HSE06 on r²SCAN geometries gives GaP (F-43m) with Te on 3.12% of the P sites (7.7×10²⁰ cm⁻³) (periodic array of neutral dopants, at the undoped r2SCAN lattice, no spin-orbit coupling) (remark: not checked against measurements; the sampled k-points may miss some valleys) a height of the Fermi level above the conduction band bottom in the undoped crystal with the same free-electron density and a uniform neutralising background of 0.232 eV.
LAK on r²SCAN geometries gives Sn-doped GaSb (F-43m, 6.25% of Ga sites substituted, 1.1×10²¹ cm⁻³) (periodic array of neutral dopants, at the undoped r2SCAN+rVV10 lattice, no spin-orbit coupling) (remark: not checked against measurements; the sampled k-points may miss some valleys) a height of the Fermi level above the conduction band bottom in the undoped crystal with the same free-electron density and a uniform neutralising background of 0.566 eV.
r²SCAN gives Zn2SnO4 (P4122) with 6.25% Si substitution for Zn (1.5×10²¹ cm⁻³) (periodic array of neutral dopants, site beside 4 O, at the undoped r2SCAN lattice, site symmetry 2, no spin-orbit coupling) (remark: not checked against measurements; another form is close in energy, and other methods may prefer it) a height of the Fermi level above the conduction band bottom in the undoped crystal with the same free-electron density and a uniform neutralising background of 1.934 eV.
LAK on r²SCAN geometries gives BAs:Sn (F-43m, N_Sn = 5.7×10²⁰ cm⁻³, 1.56% of B sites) (periodic array of neutral dopants, at the undoped r2SCAN lattice, no spin-orbit coupling) (remark: not checked against measurements) a height of the Fermi level above the conduction band bottom in the undoped crystal with the same free-electron density and a uniform neutralising background of 0.192 eV.
r²SCAN gives BP:Si (F-43m, N_Si = 6.7×10²⁰ cm⁻³, 1.56% of B sites) (periodic array of neutral dopants, at the undoped r2SCAN lattice, no spin-orbit coupling) (remark: not checked against measurements) a Fermi level relative to the conduction band minimum in the rigid-band model of the undoped host with the same number of electrons of 0.193 eV and a Fermi-level density of states N(E_F) for the same number of electrons in rigid host bands of 5.2e+21 per eV per cm³.
HSE06 on r²SCAN geometries gives MgZnO2 (Pmc21) with 12.5% of the Mg sites occupied by In (2.6×10²¹ cm⁻³) (ordered alloy, periodic array of neutral dopants, at the undoped r2SCAN lattice, no spin-orbit coupling) (remark: not checked against measurements) a height of the Fermi level above the conduction band bottom in the undoped crystal with the same free-electron density and a uniform neutralising background of 1.692 eV.
r²SCAN gives CdTe (F-43m) with Cl on 1.56% of the Te sites (2.3×10²⁰ cm⁻³) (periodic array of neutral dopants, at the undoped r2SCAN+rVV10 lattice, no spin-orbit coupling) (remark: not checked against measurements) a Fermi level relative to the conduction band minimum in the rigid-band model of the undoped host with the same number of electrons of 0.777 eV and a Fermi-level density of states N(E_F) for the same number of electrons in rigid host bands of 7.1e+20 per eV per cm³.
TASK on r²SCAN geometries gives crystalline InGaZnO4 (R3m) containing 7.7×10²⁰ cm⁻³ of substitutional Ta on 6.25% of the Zn positions (crystal with Ga and Zn in separate layers, periodic array of neutral dopants, at the undoped r2SCAN lattice, site symmetry m, no spin-orbit coupling) (remark: not checked against measurements) an E_F − E_CBM of 1.613 eV.